DFT results

| compound | functional | remark | log10 of the high-pressure rate constant in s⁻¹ (200 °C) | log10 of the high-pressure rate constant in s⁻¹ (300 °C) | log10 of the high-pressure rate constant in s⁻¹ (400 °C) |
|---|---|---|---|---|---|
| gas-phase reaction Hf(NMe2)3(NiPr2) → Hf(NHiPr)(NMe2)3 + propene | transition-state theory on ωB97M(2)//PBE0-D3(BJ) | not checked against measurements | -18.8 | -13.2 | -9.3 |